At the DFT-r2SCAN level, CdO6Pb2Te in C2/c, No. 15 shows a mean electron mass of 0.90 m_e.